r²SCAN+rVV10 gives La2PBr2 (No. 164) a calculated band gap of 0.00 eV.
DFT (r2SCAN) predicts that the KYS2 (0001) surface (No. 166) has a surface energy of 0.58 J/m2.
Our DFT code (r²SCAN) gives Ge grown at 575 °C and doped with Ga to 10^18.1 cm⁻³ a log10 of the holes per cm³ of 18.33, an acceptor level of 0.00847 eV, a log10 of the solubility per cm³ of 20.73 and a supersaturation of -0.918 eV.
DFT (r2SCAN) gives YRe2SiC (Cmcm) a calculated band gap of 0.00 eV.
VASP (PBEsol) predicts that a crystal of BAs grown at anion share 0.2 and a temperature of 900 °C, with beryllium doping of 10^19 per cm³ has a log10 of the holes per cm³ of 19.00, an acceptor level of 0.0454 eV and a supersaturation of -0.384 eV.
DFT (r2SCAN) gives W2AlB2 (No. 127) a density of 12.77 g/cm³, an energy above competing phases of 2 meV/atom, a cohesive energy of 6.72 eV/atom and a states at Fermi level of 0.35 per eV per atom.
DFT (r2SCAN) gives Tb3CuSnS7 (No. 173) (remark: 4f moments left out) a net moment of 0.00 μB/atom.
the study of a defect (r²SCAN+rVV10, against HSE06's band edges) gives interstitial H in ZrRhSb (F-43m) a defect's formation energy in mid-gap, under the growth that favours it of 1.66 eV and a formation energy of interstitial H⁺ at the valence-band top of 0.89 eV.
DFT (r2SCAN) gives KCaBi (No. 62) a volume of 37.9 Å³/atom.
VASP (PBE, rigid bands) gives H|Ge2|F at +0.5% strain with 5×10¹² electrons per cm² a Stark shift of the gap of -48 meV.
DD-r²SCANH gives ScAlO3 (scandium aluminate) (No. 148) an excess of the least direct gap over the band gap by DD-r2SCANH of 0.10 eV.
DFT (r2SCAN) gives the BaPd2Ge2 (101) surface (No. 139) a surface energy of 0.79 J/m2.
r²SCAN+D4 gives LaBiO2Se (No. 107) an energy of formation of -2.27 eV/atom.
Our DFT code (PBEsol) predicts that HfO2: monoclinic HfO2 with 1 F and 2 H added, in charge state +1, structure 52a7c7 has an energy from the start of 0.11 eV.
Quantum ESPRESSO (PBE, equivalent core) predicts that NC–Si–NH–Si–OH dimers has a O 1s shift of -0.04 eV, a N 1s shift of -1.05 eV, a Si 2p shift of the left atom of 1.37 eV and a Si 2p shift of the right atom of 1.35 eV.
r²SCAN+rVV10 gives BaGa2Te4 (P4/nbm) a net moment of 0.00 μB/atom.